| Formula | Space group | Functional | Result |
|---|---|---|---|
| CH₁₀Cl₃MnNO₂ | P2₁/c | r2SCAN+U+rVV10 | electron effective mass along [010] 0.49 mₑ; me* (17° from [101]) 0.54 mₑ; me* (4° from [101̄]) 0.77 mₑ |
| Cs₂SCl₄ | I4/mmm | r2SCAN+rVV10 | in-plane (ab) electron effective mass 0.70 mₑ |
| Ba₂CrO₄ | P2₁/m | r2SCAN+U | conduction-band effective mass at 2° from the a axis 1.8 mₑ; electron m* at 2° relative to the a–b plane normal 13 mₑ; electron effective mass along [010] 24 mₑ |
| SrSn2Se3 | Pmc21 | r2SCAN+rVV10 | electron effective mass me* along the a direction 0.19 mₑ; effective mass of electrons along the crystallographic c axis 0.19 mₑ; electron effective mass along [010] 0.36 mₑ |
| C₆H₁₄Cl₂CuN₆O₄ | P2₁/c | r2SCAN+rVV10 | effective mass of electrons along the crystallographic c axis 16 mₑ |
| Mn₃FeO₈ | R3̄m | r2SCAN+U+rVV10 | in-plane (ab) electron effective mass 1.3 mₑ; effective mass of electrons along the crystallographic c axis 1.6 mₑ |
| PtP2O6 | Pmna | r²SCAN | electron effective mass me* along the a direction 2.3 mₑ; electron effective mass along [010] 5.5 mₑ; effective mass of electrons along the crystallographic c axis 21 mₑ |
| BaThBr₆ | Pmma | r2SCAN+rVV10 | electron effective mass me* along the a direction 12 mₑ; effective mass of electrons along the crystallographic c axis 13 mₑ; electron effective mass along [010] 18 mₑ |
| C6H15BrN2O4 | P21 | r2SCAN+rVV10 | electron effective mass along [010] 7.3 mₑ; conduction-band effective mass at 15° from the a axis 17 mₑ; electron m* at 15° relative to the a–b plane normal 31 mₑ |
| RbBa2Cr2F11 | I4/mmm | r2SCAN+U | in-plane (ab) electron effective mass 7.8 mₑ; effective mass of electrons along the crystallographic c axis 3.1 mₑ |
| Sr₂Zn₂O₂SeS | P3m1 | r²SCAN | in-plane (ab) electron effective mass 0.22 mₑ; effective mass of electrons along the crystallographic c axis 0.55 mₑ |
| K₆Tl₃Cl₁₄ | P3 | r2SCAN+rVV10 | in-plane (ab) electron effective mass 14 mₑ; effective mass of electrons along the crystallographic c axis 46 mₑ |